DFT results

| crystal | space group | functional | result |
|---|---|---|---|
| FeSr₂F₇ | No. 14 | r2SCAN+U | rms vibrational amplitude of Sr in the a direction at 298 K 0.091 Å; rms vibrational amplitude of Sr in the b direction at 298 K 0.084 Å; 298 K rms displacement ⟨u_c²⟩^(1/2) of strontium atoms 0.084 Å; rms vibrational amplitude of Fe in the a direction at 298 K 0.078 Å; rms vibrational amplitude of Fe in the b direction at 298 K 0.076 Å; 298 K rms displacement ⟨u_c²⟩^(1/2) of iron atoms 0.077 Å |
| Y2FeSbO7 | Imma | HSE06 hybrid DFT | ε_inf 4.20; refractive index n 2.05; linear birefringence 0.077; reflectivity below the band gap 0.118; electronic polarizability 16.5 Å³ per formula unit |